Computed values

An inhibitor layer of (dimethylamino)trimethylsilane (bound by SiMe3(NMe2) → SiC3H9* + C2H6N*) on clean C54-TiSi₂(001) surface (slab cell with a surface area of 1.57 nm²) was studied in RPBE//r²SCAN+rVV10 (remark: r2SCAN+rVV10 missed its lab check on layers' densities and losses; the slab has a lower form), where its reaction energy per added molecule (from 0 to 0.6 per nm²) equals 0.16 eV and its reaction energy per added molecule (from 0.6 to 1.3 per nm²) equals 0.55 eV.

Li at an interstitial site (Liᵢ) in α-quartz SiO₂ (net spin moment: 0 μB for charge +1, 1 μB for charge 0) was studied in r2SCAN meta-GGA (remark: one charge is never the lowest (negative U); such values missed their lab check), where its relaxation energy (charge +1, from the geometry of charge 0) equals 2.97 eV, its Huang Rhys factor (charge +1, from the geometry of charge 0) equals 79, its effective phonon energy (charge +1, along the +1/0 configuration coordinate) equals 35 meV, its effective phonon energy (charge 0, along the +1/0 configuration coordinate) equals 36 meV and its emission width at 0 K (hole capture at charge 0) equals 0.82 eV.

the reaction Mo((CH3)3CN)2(N(CH3)2)2* → Mo(CH3C(CH2)(CH3)N)((CH3)3CN)(N(CH3)2)2* + H* on Mo(110) precovered with 1.7 N(CH3)2 per nm² (1.75 nm² cell) was studied in rev-vdW-DF2 (remark: this method missed its lab check on clean surfaces' barriers), where its activation barrier from the adsorbed reactant equals 0.51 eV, its energy of the transition state relative to the gas-phase reactant equals -3.56 eV and its energy of the transition state less that on the clean surface, both relative to the gas equals 0.36 eV.

Within LAK on r²SCAN geometries, Sc-doped InGaZnO₄ (R3m, 25% of Zn sites substituted, 3.1×10²¹ cm⁻³) (ordered uncharged dopants in a crystal with separate gallium and zinc layers, r2SCAN-optimized lattice of the undoped material, spin-orbit effects ignored) (remark: not checked against measurements) is found to have a dopant scattering potential for electrons (rms matrix element times cell volume, between states 1.12 Å⁻¹ apart and 2.69 eV from the band edge) of 13 eV Å³.

Within r2SCAN meta-GGA, an H atom (of a hydroxyl; nearest O at 0.989 and 1.73 Å; its O has Ga at 1.87 Å (which has 4 O), Zn at 2.00 Å (4 O)) at interstitial H (charge +1; as a hydroxyl; nearest metals Ga at 2.3 Å, Zn at 2.4 Å, Zn at 2.5 Å, Ga at 2.6 Å and Zn at 3.2 Å) in amorphous phase of InGaZnO₄ (3 K/ps quench) (remark: such values missed their lab check, which had only other elements; a learned potential made the glass) is found to have a quadrupole coupling C_Q of ²H of 0.219 MHz and a field-gradient asymmetry η of 0.09.

BH3 adsorbed on Ru(10-11) was studied in detailed balance with unit sticking on rev-vdW-DF2 (remark: this method missed its lab check on binding energies), where its log10 of the desorption rate constant in s⁻¹ (200 °C) equals -15.3, its log10 of the desorption rate constant in s⁻¹ (300 °C) equals -9.7 and its log10 of the desorption rate constant in s⁻¹ (400 °C) equals -5.8.

the gas-phase dissociative ionization e⁻ + Co(allyl)(CO)3 → Co(CO)3⁺ + allyl + 2 e⁻ was studied in ωB97M-V//ωB97X-D3(BJ) (remark: not checked against measurements; far from the other functionals; the double hybrid and the other functionals disagree), where its thermochemical threshold energy at 0 K equals 8.97 eV.

SiF adlayer on the Ir(111) surface (lateral cell area: 1.03 nm²) was studied in RPBE//rev-vdW-DF2 (remark: at best metastable in rev-vdW-DF2; lies above a mixture of thinner and denser layers in rev-vdW-DF2), where its mean formation energy per adsorbate (13.6 per nm², against HF(g), SiH4(g) and H2(g)) equals -1.32 eV.

Zr on the Al site (Zr_{Al}) in α-Al₂O₃ was studied in r2SCAN meta-GGA (remark: the spin is unsure), where its unpaired electrons (charge +1) equals 0.0, its unpaired electrons (charge 0) equals 1, its unpaired electrons (charge -1) equals 2, its local moment on the Zr atom (charge 0, in its PAW sphere) equals 0.71 μB and its local moment on the Zr atom (charge -1, in its PAW sphere) equals 1.32 μB.

Sn in place of one Pd atom 2.3 Å below the Pd(111) surface was studied in BEEF-vdW on rescaled rev-vdW-DF2 geometries (remark: the same calculation in rev-vdW-DF2 missed its lab check on pure metals), where its substitution energy (Sn taken from solid α-Sn, Pd returned to solid Pd) equals -2.38 eV and its segregation energy (from the like site 4.5 Å deep, negative if this site is favored) equals -0.12 eV.

Within r²SCAN+rVV10, perovskite SrCeO3 (stress-free, space group Pnma, pseudocubic axes a ≤ b ≤ c) (remark: not checked against measurements) is found to have a mean bond angle at the anions that join octahedra of 144.9 degrees and a largest deviation of a cell angle from 90° of 1.6 degrees.

Within r²SCAN+rVV10//rev-vdW-DF2, the reaction of adsorbed Al(CH₃CH(CH₂)CH₃)2 with adsorbed CoCl₂ to give adsorbed Al(CH₃CH(CH₂)CH₃)2Cl and CoCl on the Al/Co-terminated (110) surface of CoAl (remark: the same calculation in rev-vdW-DF2 missed its lab check; the energy of spin polarization is rev-vdW-DF2's; the program warned about an electronic state; may be too high, as its change with spin is borrowed; the barrier may be too low, as DFT didn't follow the whole path; the slab's lower magnetic state isn't used) is found to have an activation barrier from the separately adsorbed reactants of 0.65 eV.

Within HSE06 on r²SCAN geometries, an O atom (bonded to 2 In and 1 Ga at 1.85 to 2.21 Å) in amorphous InGaO_x (In/Ga = 3/1) (pristine, quenched model 1) (remark: such values missed their lab check; a learned potential made the glass) is found to have a quadrupole coupling C_Q of ¹⁷O of 4.61 MHz.

Within PBE0-D3(BJ)//ωB97X-D3(BJ), the gas-phase dissociative ionization e⁻ + Ga(MeCp)Me → GaMe + MeCp⁺ + 2 e⁻ (remark: not checked against measurements; a ground state's spin is unsure) is found to have a thermochemical threshold energy at 0 K of 9.13 eV.

The reaction N-H* + Zr(NMe2)4 → N-Zr(NMe2)3* + HNMe2 (first ligand exchange) on 2×1-reconstructed silicon (100) surface with each dimer capped by one NH₂ and one H, every NH₂ at the same end along the row (lateral cell size 1.18 nm²) was studied in HSE06-D3(BJ)//r²SCAN+rVV10 with a ωB97M-V cluster correction (remark: r2SCAN+rVV10 missed its lab check on barriers), where its activation barrier (from the adsorbed state) equals 0.56 eV, its transition-state energy (relative to the separated reactants) equals -0.52 eV, its reverse barrier (from the adsorbed products) equals 0.89 eV and its overall barrier (largest rise from any state to a later one, desorption included) equals 0.70 eV.

Within r2SCAN meta-GGA, the CsCl-type RuAl(110) / about 10 Å of melt-quenched Ti2ON / CsCl-type RuAl(110) junction (3 small samples computed, value for the lowest in energy, bottom layer written first and top layer last, close-packed atomic rows parallel) (remark: a learned potential made the glass; the film is partly ordered) is found to have a net Bader charge per area of the lower RuAl of -3.1 e/nm², a net Bader charge per area of the Ti2ON of 8.9 e/nm² and a net Bader charge per area of the upper RuAl of -5.8 e/nm².

Al migration by the vacancy mechanism in BN (F-43m) (path: the lowest for long-range travel, on B's site, paired with a vacancy of B, charge -3) was studied in HSE06 hybrid DFT (remark: a rival form or path lies close; not checked against measurements), where its lowest principal value of the saddle's elastic dipole less the ground state's orientation average (positive if it expands the crystal) equals -8.6 eV, its middle principal value of the saddle's elastic dipole less the ground state's orientation average (positive if it expands the crystal) equals -4.8 eV and its highest principal value of the saddle's elastic dipole less the ground state's orientation average (positive if it expands the crystal) equals 14.8 eV.

WOF4 adsorbed on W(110) was studied in rev-vdW-DF2 (remark: this method missed its lab check on binding energies), where its harmonic free energy of adsorption at 10 Pa (200 °C) equals -1.52 eV, its harmonic free energy of adsorption at 10 Pa (300 °C) equals -1.24 eV and its harmonic free energy of adsorption at 10 Pa (400 °C) equals -0.97 eV.

Rh on the Hf site (Rh_{Hf}) in baddeleyite-type HfO₂ (total magnetization (μB): 1 for q = -2, 0 for q = -3, metastable minimum for q = -2) was studied in DD-r²SCAN (remark: the host also self-traps holes; such values missed their lab check), where its vertical emission energy if radiative (hole capture at charge -3) equals 3.79 eV and its vertical photoionization energy (hole release from charge -2) equals 5.73 eV.

Within HSE06-D3(BJ)//r²SCAN+rVV10, the reaction ScCl2* + F* + SiCl4(g) → ScCl3* + SiFCl3(g) at a top Sc atom (originally bonded to 5 F) on 5-fold site on the ScF₃(100) surface (A = 1.62 nm² per surface cell) (remark: not checked against measurements; a state may be metastable) is found to have a reaction energy of the ligand's uptake of -0.11 eV.

Within RPBE + Boltzmann transport, Heusler Pd₂ScAl (remark: the same calculation in r2SCAN missed its lab check; the phonons aren't converged; the lattice has imaginary phonons at 295 K in one or more functionals) is found to have a phonon-limited resistivity at 295 K of 21.5 μΩ cm, a phonon-limited resistivity at 373 K of 27.3 μΩ cm and a phonon-limited resistivity at 673 K of 48.1 μΩ cm.

B randomly substituted for Si in tetragonal WSi₂ (#139) (concentration 5% on the silicon sublattice, 3.2 per 100 sites overall) was studied in DFT (PBEsol), where its typical distance from B to the nearest B equals 5.11 Å, its typical distance from B to the nearest W equals 2.49 Å, its typical distance from B to the nearest Si equals 2.42 Å, its typical distance from W to the nearest W equals 3.18 Å, its typical distance from W to the nearest Si equals 2.59 Å and its typical distance from Si to the nearest Si equals 2.59 Å.

gaseous RhH(SiH3)Cl3 was studied in PW6B95-D3(BJ)//ωB97X-D3(BJ) (remark: a ground state's spin is unsure; a species has a lower, rearranged form), where its energy of the triplet relative to the singlet equals 16.0 kJ/mol.

Within r²SCAN + SOC, tetragonal HfCo₂Si₂ (#139) (remark: not checked against measurements) is found to have a product ρλ of resistivity and mean free path (constant mean free path, along a) of 17.3 ×10⁻¹⁶ Ω m², a product ρλ of resistivity and mean free path (constant mean free path, along c) of 8.60 ×10⁻¹⁶ Ω m² and a product ρλ of resistivity and mean free path (constant mean free path, averaged over directions) of 12.9 ×10⁻¹⁶ Ω m².

a free-standing (-101) film of 8 cation layers cut from monoclinic (P21/c) ZrO2 (2×1 cell, bare) was studied in r²SCAN+rVV10 (remark: not checked against measurements), where its effective coordination number in cation layer 1 (counted from the surface, mean of both faces) equals 4.8, its effective coordination number in cation layer 2 (counted from the surface, mean of both faces) equals 6.8, its effective coordination number in cation layer 3 (counted from the surface, mean of both faces) equals 6.9 and its effective coordination number in cation layer 4 (counted from the surface, mean of both faces) equals 6.8.

An O atom (bonded to 3 In and 1 Ga; 3.09 Å from the defect) at an O vacancy (charge 0; the missing O was bonded to 2 In and 2 Zn; nearest metals In at 1.7 Å, Zn at 2.1 Å, In at 2.2 Å, Zn at 2.6 Å and Ga at 3.2 Å) in amorphous mixed oxide of indium, gallium and zinc in the atomic proportions 3:1:1 was studied in HSE06 on r²SCAN geometries (remark: such values missed their lab check; a learned potential made the glass), where its quadrupole coupling C_Q of ¹⁷O equals 2.16 MHz.

Within CCSD(T)//ωB97X-D3(BJ), the dissociative (e,2e) reaction of gas-phase GaFI₂ leading to neutral GaFI and the I⁺ ion (remark: not checked against measurements) is found to have a thermochemical threshold energy at 0 K of 13.09 eV.

Within ωB97M-V//ωB97X-D3(BJ), gas-phase bond cleavage in IrOF⁻ yielding IrO + F⁻ (remark: not checked against measurements; unsure, as CCSD(T) disagrees; a ground state's spin is unsure) is found to have a dissociation energy at 0 K of 4.28 eV.

Within ωB97X-D3(BJ), gaseous PdBr2⁻ (doublet, anion of: palladium dibromide) is found to have a harmonic wavenumber (mode 1 of 4 in ascending order) of 70 cm-1, a harmonic wavenumber (mode 2 of 4 in ascending order) of 71 cm-1, a harmonic wavenumber (mode 3 of 4 in ascending order) of 174 cm-1 and a harmonic wavenumber (mode 4 of 4 in ascending order) of 254 cm-1.

Within HSE06 on r²SCAN geometries, a metal with a share of the trapped electrons at an O vacancy (charge 0) in amorphous GaZnO_x (Ga/Zn = 1/1) (remark: such values missed their lab check; a learned potential made the glass) is found to have a size of the quadrupole coupling C_Q of ⁶⁷Zn (mean over 5 sites where that is Zn) of 19.4 MHz, a size of the quadrupole coupling C_Q of ⁶⁷Zn (lowest of 5 sites where that is Zn) of 16.3 MHz, a size of the quadrupole coupling C_Q of ⁶⁷Zn (highest of 5 sites where that is Zn) of 20.9 MHz, a scatter (1σ) of the size of the quadrupole coupling C_Q of ⁶⁷Zn (over 5 sites where that is Zn) of 1.9 MHz, a size of the quadrupole coupling C_Q of ⁷¹Ga (mean over 10 sites where that is Ga) of 22.7 MHz and a size of the quadrupole coupling C_Q of ⁷¹Ga (lowest of 10 sites where that is Ga) of 12.3 MHz.

Within DFT (PBEsol), Co solute atom in the [001]-tilt Σ5 (310) symmetric grain boundary of bcc Nb (solute coverage of one atom per 0.86 nm²) (remark: the same calculation in r2SCAN missed its lab check; the two sides sheared, so it depends on the coverage) is found to have a segregation energy from a substitutional site in bulk Nb (negative if bound) (most stable site) of -0.87 eV.

Pd on the Ga site (Pd_{Ga}) in GaN (net spin moment: 3 μB for charge 0, 2 μB for charge -1) was studied in HISS (remark: this method missed its lab check), where its transition level above valence band (0/-1) equals 2.20 eV and its transition level below conduction band (0/-1) equals 1.85 eV.